Simulation summary

With DFT (PBEsol), we obtain for Pt$_5$ScS in P4/mmm an elastic stiffness c33 of 266.1 GPa, an elastic stiffness c44 of 47.77 GPa, a ν$_H$ of 0.374, a polycrystalline longitudinal elastic wave velocity v$_l$ of 4.177 km s⁻¹, a transverse sound velocity v$_t$ of the polycrystalline aggregate of 1.873 km s⁻¹ and a Debye temperature derived from elastic moduli of 251.8 K.
Calculations on Pb7S5Se2 in R3m with DFT (PBEsol) yield a mass density of 7.433 g/cm^3, a mean nearest-neighbor separation of 2.751 Å, a cell length a of 5.016 Å, a c-axis lattice parameter of 54.41 Å and an average nearest-neighbor distance at the 4-coordinate Pb site of 2.863 Å.
With HSEsol, we obtain for HgCd$_2$Se$_3$ in Cc a theoretical minimum direct band gap of 0.868 eV.
With DFT (PBEsol), we obtain for ordered AgInSe$_{0.5}$S$_{1.5}$ in C2 an average volume per atom of 24.6 Å³ per atom.